According to DFT-LDA, a periodic (001) heterostructure of alternating B1-phase MgO and ZnO layers (cation planes alternating 3 then 1, stress-free, P4/mmm, a ≤ b in pseudocubic axes, single domain at 0 K, constant-strain (clamped)) (remark: not checked against measurements; r2SCAN+rVV10 misses the rise in permittivity seen in real (Be,Mg)O films) has a k value normal to the layers between fields of ±1 MV/cm of 11.5, an electric-field-induced polarisation along the stacking direction at 1 MV/cm of 0.93 μC/cm2 and an energy storage density (ESD) for a cross-plane field of 1 MV/cm of 0.46 J/cm³. At the r2SCAN+rVV10 with PBEsol's Born charges and ε∞ level, 1 Nb_Mg + 3 Li_Mg in 16-formula-unit rock-salt MgO (lowest arrangement found, stress-free, space group Fmm2, pseudocubic axes a ≤ b ≤ c, single domain at 0 K and fixed strain) (remark: not checked against measurements; r2SCAN+rVV10 misses the rise in permittivity seen in real (Be,Mg)O films) shows a large-signal ε_r (E ∥ c, ±1 MV/cm) of 13.1, a P_ind along c (E = 1 MV/cm) of 1.07 μC/cm2 and a stored energy density U under an electric field of 1 MV/cm along c of 0.54 J/cm³.